thortveitite-type Sc2Ge2O7, point defect Ru_Ge, 1 of 6 replaced
functional: r2SCAN+D3(BJ)-ATM
energy of substitution: 4.12 eV

tetragonal AlAuTi (I4mm), point defect Pb_Al, 1 of 9 replaced
functional: r²SCAN
energy of substitution: 1.84 eV

tetragonal Zn2Pd9W (P4/mmm), point defect Ni_Pd (site 2 of 4), 1 of 36 replaced
functional: r²SCAN
energy of substitution: 0.38 eV

hexagonal RuMoNbC (P-6m2), point defect Zr_Nb, 1 of 8 replaced
functional: HSE06
energy of substitution: -0.17 eV

four-layer hexagonal RuBaO3, point defect Fe_Ru, 1 of 8 replaced
functional: r2SCAN+rVV10
remark: doubtful: the cells may be in different spin or electronic states, so their differences needn't come from the stated change
energy of substitution: -2.35 eV

rhombohedral TaInMn2O6 (R3), point defect S_O (site 1 of 2), 1 of 24 replaced
functional: LDA
remark: doubtful: it includes the strain energy of another functional's geometry
energy of substitution: 3.51 eV

rhombohedral TlRbI2 (R3m), point defect Pb_Tl, 1 of 7 replaced
functional: r²SCAN
energy of substitution: 1.75 eV

AlSb (F-43m), Ag substituting for Al, 1 in 27
functional: r²SCAN
remark: doubtful
energy of substitution: 1.88 eV